{"formula": "Sc2MnCo2", "sg": "Immm", "xc": "DFT (r2SCAN)", "reflectance (450 nm) [%]": 54, "reflectance (550 nm) [%]": 56, "reflectance (633 nm) [%]": 54, "reflectance (650 nm) [%]": 54}
{"formula": "Ba3Cu2Zn", "sg": "No. 123", "xc": "DFT (r2SCAN)", "permittivity at 633 nm (ε1)": 0.16, "permittivity at 633 nm (ε2)": 6.0}
{"formula": "CsLiSnBr6", "sg": "No. 149", "xc": "r²SCAN+rVV10", "distance to the next valence band [eV]": 0.00}
{"formula": "RbNa2TlBr6", "sg": "No. 146", "xc": "r²SCAN+rVV10", "hole mass (in the ab plane) [m_e]": 4.8, "hole mass (along c) [m_e]": 28}
{"formula": "Sm2(CN2)3", "sg": "No. 12", "xc": "DFT (r2SCAN)", "bulk modulus [GPa]": 104}
{"formula": "C20H18O2", "sg": "No. 2", "xc": "r²SCAN+rVV10", "mean electron mass [electron masses]": 50.00}
{"formula": "CH6MnN10", "sg": "P21/c", "xc": "r²SCAN+rVV10", "electron density of states mass [m_e]": 4.4, "effective density of conduction states at 300 K [per cm³]": 2.3e+20, "distance to the next conduction band of its spin [eV]": 0.00, "hole mass [m_e]": 6.9, "hole density of states mass [m_e]": 7.0, "effective density of valence states at 300 K [per cm³]": 4.7e+20}
{"formula": "C6H12N2O2S", "sg": "No. 2", "xc": "r²SCAN+rVV10", "bulk over shear modulus": 1.49, "longitudinal sound speed [km/s]": 4.14, "transverse sound speed [km/s]": 2.47, "mean sound speed [km/s]": 2.73, "Debye temperature [K]": 402, "minimum lattice thermal conductivity [W/(m K)]": 1.2}
{"formula": "CaSiTeO6", "sg": "P312", "xc": "DFT (r2SCAN)", "field gradient Vzz (Ca) [×10²¹ V/m²]": -2.10, "field gradient's asymmetry (Ca)": 0.00, "quadrupole coupling size (Ca) [MHz]": 2.07, "highest NQR line (Ca) [MHz]": 0.443, "field gradient Vzz (Si) [×10²¹ V/m²]": 0.28, "field gradient's asymmetry (Si)": 0.00}
{"formula": "CaFeCuC", "sg": "No. 129", "xc": "DFT (r2SCAN)", "net moment [μB per atom]": 0.00}
{"formula": "K4MnO4", "sg": "No. 2", "xc": "r²SCAN+U", "net moment [μB per atom]": 0.33}
{"formula": "C15H11Cl2NOS", "sg": "No. 2", "xc": "r²SCAN+rVV10", "mean Bader basin volume (C) [Å³]": 9.6, "mean Bader basin volume (H) [Å³]": 6.2, "mean Bader basin volume (O) [Å³]": 17.5, "mean Bader basin volume (N) [Å³]": 10.8, "mean Bader basin volume (S) [Å³]": 25.7, "mean Bader basin volume (Cl) [Å³]": 30.5}
{"formula": "Ca2YWO6", "sg": "P21/c", "xc": "r²SCAN+U", "Curie Weiss temperature [K]": 7.4}
{"formula": "K3La2InS6", "sg": "No. 12", "xc": "r²SCAN + SOC", "valence spin splitting [meV]": 0.00, "valence spin splitting coefficient α [eV Å]": 0.00, "conduction spin splitting [meV]": 0.00, "conduction spin splitting coefficient α [eV Å]": 0.00}
{"formula": "Zr3Se", "sg": "No. 62", "xc": "DFT (r2SCAN)", "nearest neighbours (Zr–Se) [Å]": 2.75}
{"formula": "YPdCuSn", "sg": "No. 216", "case": "Mössbauer hyperfine parameters of 119Sn", "xc": "DFT (r2SCAN)", "isomer shift against CaSnO3 or SnO2 (Sn) [mm/s]": 1.52, "quadrupole splitting (Sn) [mm/s]": 0.00}
{"formula": "YbAs2O6", "sg": "No. 162", "xc": "DFT (r2SCAN)", "nearest neighbours (As–O) [Å]": 1.86, "nearest neighbours (Yb–O) [Å]": 2.36}
{"formula": "Sr2Cu2GaAlO7", "sg": "Ima2", "xc": "DFT (r2SCAN)", "electron density of states mass [m_e]": 8.9, "effective density of conduction states at 300 K [per cm³]": 6.7e+20, "distance to the next conduction band of its spin [eV]": 0.00, "hole mass [m_e]": 4.2, "hole density of states mass [m_e]": 6.0, "effective density of valence states at 300 K [per cm³]": 3.7e+20}
{"formula": "GdZnTl", "sg": "No. 194", "xc": "DFT (r2SCAN)", "permittivity at 633 nm (ε1)": 0.37, "permittivity at 633 nm (ε2)": 23}
{"formula": "TlHI2", "sg": "No. 14", "xc": "r²SCAN+rVV10", "field gradient Vzz (Tl) [×10²¹ V/m²]": 6.82, "field gradient's asymmetry (Tl)": 1, "field gradient Vzz (H) [×10²¹ V/m²]": 0.83, "field gradient's asymmetry (H)": 0.06, "quadrupole coupling size (H) [MHz]": 0.057, "highest NQR line (H) [MHz]": 0.044}
{"formula": "CaZn6Ge2", "sg": "No. 123", "xc": "DFT (r2SCAN)", "electrons per atom (filled shells, Zn 3d)": 10, "band centre from the Fermi level (filled shells, Zn 3d) [eV]": -8.09, "electrons per atom (filled shells, Ge 4s)": 1.7, "band centre from the Fermi level (filled shells, Ge 4s) [eV]": -8.97, "electrons per atom (filled shells, Ge 4p)": 3.9, "band centre from the Fermi level (filled shells, Ge 4p) [eV]": -3.44}
{"formula": "Ba3PbBr4F4", "sg": "No. 99", "xc": "r²SCAN + SOC", "valence spin splitting [meV]": 110, "conduction spin splitting [meV]": 280, "conduction spin splitting coefficient α [eV Å]": 1.2}
{"formula": "LaCuGa3", "sg": "No. 119", "xc": "DFT (r2SCAN)", "states at the Fermi level [per eV per atom]": 0.27}
{"formula": "RbNaPuCl6", "sg": "No. 163", "xc": "r²SCAN+rVV10", "electron density of states mass [m_e]": 16, "effective density of conduction states at 300 K [per cm³]": 1.7e+21, "distance to the next conduction band of its spin [eV]": 0.00, "distance to the conduction bottom of the other spin [eV]": 1.02, "hole mass [m_e]": 12, "hole density of states mass [m_e]": 5.4}
{"formula": "LiSr2Al(CN2)4", "sg": "No. 15", "xc": "DFT (r2SCAN)", "distance to the next valence band [eV]": 0.00}
{"formula": "Y2RhAl4Ge2", "sg": "No. 139", "xc": "DFT (r2SCAN)", "remark": "metallic, and in good metals electrons carry most of the heat", "bulk over shear modulus": 1.50, "longitudinal sound speed [km/s]": 5.99, "transverse sound speed [km/s]": 3.55, "mean sound speed [km/s]": 3.94, "Debye temperature [K]": 439, "minimum lattice thermal conductivity [W/(m K)]": 1.0}
{"formula": "MgCrPaO6", "sg": "No. 5", "xc": "DFT (r2SCAN)", "effective density of valence states at 300 K [per cm³]": 1.6e+20, "distance to the next valence band of its spin [eV]": 0.91, "distance to the valence top of the other spin [eV]": 0.79}
{"formula": "La6Au5Sn", "sg": "No. 65", "xc": "DFT (r2SCAN)", "width of hyperbolic range [eV]": 0.00, "mean interband ε2 from 800 to 2500 nm": 40}
{"formula": "C15H14O5", "sg": "No. 4", "xc": "r²SCAN+rVV10", "volume [Å³ per atom]": 9.7}
{"formula": "PbHgMnCl6", "sg": "No. 163", "xc": "r²SCAN+U+rVV10 shifted to the HSE06 gap", "refractive index at 589 nm (across c)": 2.06, "refractive index at 589 nm (along c)": 2.04}
{"formula": "Y2S3", "sg": "No. 62", "xc": "DFT (r2SCAN)", "elastic constant (C11) [GPa]": 155, "elastic constant (C12) [GPa]": 48.7, "elastic constant (C13) [GPa]": 65.1, "elastic constant (C22) [GPa]": 165, "elastic constant (C23) [GPa]": 50.5, "elastic constant (C33) [GPa]": 109}
{"formula": "ZnMnIn2F6", "sg": "No. 225", "xc": "r²SCAN+U", "shear modulus [GPa]": 22.0, "Young's modulus [GPa]": 60.5, "Poisson ratio": 0.37, "density [g/cm³]": 5.28, "hydrostatic bulk modulus [GPa]": 79.3, "universal anisotropy index": 0.48}